Computed values

- Fe3Si [Fm-3m], uniaxial strain ∥ [110]: -3.6%, transverse dimensions constant: HSE06 (remark: doubtful: the reference from which the result counts may be unsound) strain energy per atom -38.50 meV per atom, uniaxial stress (tension positive) -1.955 GPa
- InGa3NSb3 [Cm]: MACE-MPA-0 (machine-learned potential) V/N 23.9 Å^3/atom
- HfSnGe2O8 [Cmmm]: r2SCAN frequency of the lowest Γ-point optical mode (negative values denote imaginary frequencies) 91.52 cm^-1
- orthorhombic Cd2SnO4, biaxial ε∥ = -2.4%, (100) plane: PBEsol (remark: without LO-TO splitting) maximum zone-center phonon frequency (no LO-TO splitting) 594 cm^-1
- KCu2As2 [I4/mmm]: PET-OMat-S (machine-learned potential) V/N 19.2 Å^3/atom
- ordered Si0.5Sn0.5 [P63mc], biaxial ε∥ = +2%, (0001) plane: PBEsol (remark: without LO-TO splitting) maximum zone-center phonon frequency (no LO-TO splitting) 334 cm^-1
- half-Heusler ScAuSn [F-43m], at 2 GPa: HSEsol computed smallest valence-to-conduction band gap at the same k-point 1.774 eV
- NiAgIn4 [P4/mmm], at 6 GPa: HISS computed band gap 0.00 eV
- HfW2O8 [C2/m]: HSE06+BSE ground-state direct-exciton binding energy 1.549 eV, lowest bright exciton energy 3.699 eV, index of refraction at 589 nm (excitons included) 2.006
- Ca4Ga6O13 [I-43m]: HSE06 frequency of the lowest Γ-point optical mode (negative values denote imaginary frequencies) 63.12 cm^-1
- Al3As2Sb [P3m1]: PBEsol+D3 polycrystalline transverse sound velocity 3.003 km s⁻¹, Debye temperature derived from elastic moduli 340.5 K
- ordered Hf0.25Zr0.75Zn [Im-3m]: MACE-MPA-0 (machine-learned potential) K0 106 GPa
- InAl2GaBAs5 [Cm]: LDA average electron effective mass 0.33 m_e
- BaAl3Si [I4mm]: PET-MAD-S 1.6 (machine-learned potential) c44 52.71 GPa, highest Γ-point phonon frequency of the simulation cell 329.9 cm^-1, Poisson's ratio (Voigt–Reuss–Hill average) 0.240, polycrystalline longitudinal elastic wave velocity vl 5.489 km s⁻¹, polycrystalline transverse sound velocity 3.212 km s⁻¹, Debye temperature derived from elastic moduli 376.9 K
- Na2ThPbSeS3 [Pm]: r2SCAN+SOC formation energy from the elements -1.54 eV atom⁻¹
- RuIrAu2 [I-4m2]: HSE06 K0 249 GPa
- TaPd2Ni [P4/mmm], biaxial ε∥ = -2.4%, (001) plane: PET-OMat-S (machine-learned potential) strain energy per atom 12.47 meV per atom, average of the two in-plane principal stresses (tension taken as positive) -5.901 GPa
- K4HgSb2 [R-3m]: PBEsol (remark: doubtful) harmonic average of the effective mass of holes over crystal directions 1.455 m_e
- Sc2B2O4SeS [Cm]: r2SCAN (remark: without LO-TO splitting) maximum zone-center phonon frequency (no LO-TO splitting) 1512 cm^-1
- ordered Cs1.5Na1.5H2F [Amm2]: r2SCAN+D3(BJ)-ATM orientationally averaged electronic relative permittivity εr,∞ 2.672, zero-frequency electronic refractive index (directional average) 1.635
- LaRhSn3 [I4mm]: r2SCAN density of states N(E) averaged over approximately EF ± 0.2 eV 0.341 states/eV per atom
- Te4Bi3AsSe2 [Cm]: optB86b-vdW V/N 31.2 Å^3/atom
- ScZrBi [I4/mmm]: r2SCAN formation energy from the elements -0.59 eV atom⁻¹
- CaPtBi2 [P-6m2]: WC density of states N(E) averaged over approximately EF ± 0.4 eV 0.564 states/eV per atom
- FeCu4S4 [I-42m], under 1.5 GPa pressure: HSE06 computed band gap 0.00 eV
- Cs2CaMgAs2 [P-4m2]: mTASK (remark: doubtful) harmonic average of the effective mass of holes over crystal directions 2.316 m_e
- RbNaMg2As2 [P4mm]: PBEsol Debye temperature derived from elastic moduli 234.4 K
- IrCu2Al [P2/m]: LDA (VWN) density of states N(E) averaged over approximately EF ± 0.2 eV 0.366 states/eV per atom, average Fermi velocity 6.086 10⁵ m/s
- La2SeO5 [Aem2]: r2SCAN+D3(BJ)-ATM orientationally averaged electronic relative permittivity εr,∞ 3.704, zero-frequency electronic refractive index (directional average) 1.925
- Mo2IrNiCu2Al2 [P-4m2]: PET-OMat-S (machine-learned potential) (remark: doubtful: it relaxed to a cell whose proportions differ from the given one's by over 8%) K0 185 GPa
- Si3C [R3m]: r2SCAN+rVV10 density of states N(E) averaged over approximately EF ± 0.2 eV 0.158 states/eV per atom, average Fermi velocity 6.373 10⁵ m/s
- ScCuSe2 [C2/m]: r2SCAN formation energy from the elements -1.30 eV atom⁻¹